## Zr4TaN4 [I4/m]
DFT (r2SCAN) results
unit-cell edge length a: 7.087 Å
c lattice constant: 4.638 Å
D_calc: 8.582 g cm⁻³
average nearest-neighbor distance ⟨d_NN⟩: 2.215 Å
shortest interatomic distance: 2.205 Å

## GdZnSn2 intermetallic [P4/nmm, no. 129]
DFT (PBEsol) results
unit-cell edge length a: 4.329 Å
c lattice constant: 9.674 Å
D_calc: 8.427 g cm⁻³
average nearest-neighbor distance ⟨d_NN⟩: 2.943 Å
shortest interatomic distance: 2.794 Å

## ordered ZnS0.75Te0.25 [Amm2, no. 38], selenium incorporated on the tellurium sublattice (Se_Te), substituted fraction x = 1/4
DFT (r2SCAN) results
unit-cell edge length a: 3.925 Å
lattice parameter b: 7.855 Å
c lattice constant: 11.08 Å
doped-site bond distance d_avg, averaged over the 4 nearest neighbours: 2.416 Å
ΔV_atom/V_atom: -1.650 %

## NiCo3B2 [Fmm2]
DFT (r2SCAN) results
unit-cell edge length a: 4.217 Å
lattice parameter b: 6.970 Å
c lattice constant: 7.037 Å
D_calc: 8.258 g cm⁻³
average nearest-neighbor distance ⟨d_NN⟩: 2.115 Å
average bond length from Ni to its 15 closest atoms: 2.454 Å

## CeNi2P2 [I4/mmm]
DFT (r2SCAN) results
unit-cell edge length a: 3.933 Å
c lattice constant: 9.350 Å

## lanthanum platinum arsenide LaPtAs [P6_3/mmc, no. 194], lead incorporated on the arsenic sublattice (Pb_As), substituted fraction x = 1/12
DFT (r2SCAN) results
unit-cell edge length a: 4.404 Å
c lattice constant: 16.34 Å
doped-site bond distance d_avg, averaged over the 3 nearest neighbours: 2.706 Å
ΔV_atom/V_atom: 1.528 %

## Al5GaAs5Sb [P3m1, no. 156], tellurium incorporated on the antimony sublattice (Te_Sb), substituted fraction x = 1/4
DFT (r2SCAN) results
unit-cell edge length a: 4.073 Å
c lattice constant: 19.97 Å
doped-site bond distance d_avg, averaged over the 4 nearest neighbours: 2.696 Å
ΔV_atom/V_atom: 0.091 %

## Hf6Nb12Al11Hg intermetallic [Amm2, no. 38]
DFT (r2SCAN) results
unit-cell edge length a: 10.40 Å
lattice parameter b: 10.20 Å
c lattice constant: 10.20 Å

## Cd6S5Se [Pmmm, no. 47]
DFT (r2SCAN) results
unit-cell edge length a: 3.883 Å
lattice parameter b: 5.496 Å
c lattice constant: 11.66 Å

## TaIrNiZn intermetallic [I-4m2, no. 119], platinum incorporated on the iridium sublattice (Pt_Ir), substituted fraction x = 1/8
DFT (r2SCAN) results
unit-cell edge length a: 3.913 Å
c lattice constant: 7.267 Å
doped-site bond distance d_avg, averaged over the 12 nearest neighbours: 2.714 Å
ΔV_atom/V_atom: 0.348 %

## bismuth bromide BiBr [P-1, no. 2]
r2SCAN+D3(BJ) results
unit-cell edge length a: 4.247 Å
lattice parameter b: 7.084 Å
c lattice constant: 19.59 Å

## RaMn2O3 [C2/m]
DFT (r2SCAN) results
unit-cell edge length a: 5.694 Å
lattice parameter b: 10.86 Å
c lattice constant: 3.681 Å

## Ba2Ag3GaSn4 intermetallic [P-4m2, no. 115], indium incorporated on the silver sublattice (In_Ag) (4-fold site), substituted fraction x = 1/12
DFT (r2SCAN) results
unit-cell edge length a: 4.781 Å
c lattice constant: 11.81 Å
doped-site bond distance d_avg, averaged over the 4 nearest neighbours: 2.909 Å
ΔV_atom/V_atom: 0.858 %

## RuAl2 intermetallic [I4/mmm, no. 139]
DFT (r2SCAN) results
unit-cell edge length a: 3.123 Å
c lattice constant: 8.433 Å
D_calc: 6.262 g cm⁻³
average nearest-neighbor distance ⟨d_NN⟩: 2.584 Å
shortest interatomic distance: 2.584 Å
observed: RuAl2 (Fddd): density = 6.206 g/cm³ (X-ray)

## Rh2B, (001) film, about 8 Å thick
DFT (PBEsol) results
unit-cell edge length a: 4.545 Å
lattice parameter b: 4.933 Å
average nearest-neighbor distance ⟨d_NN⟩: 2.055 Å
out-of-plane distance between the outermost atoms: 6.191 Å

## RuCo5Cu2 intermetallic [P-6m2, no. 187], manganese incorporated on the cobalt sublattice (Mn_Co) (site 2 of 3), 5% Mn-doped
DFT (PBEsol) results
unit-cell edge length a: 2.509 Å
c lattice constant: 16.41 Å
doped-site bond distance d_avg, averaged over the 12 nearest neighbours: 2.497 Å
ΔV_atom/V_atom: 0.425 %